DFT results

* bare monoclinic HfO2(-111), one impact of a neutral 25 eV Br atom, incident along the normal, on a line that passes 0.80 Å from O 1.2 Å below the top and 1.59 Å from Hf 1.2 Å below the top, slab at 0 K, at the moment of the greatest force on the projectile: r2SCAN (remark: not checked against measurements; one trajectory, not a mean) system potential energy measured from that of the unperturbed target and the free projectile 10.89 eV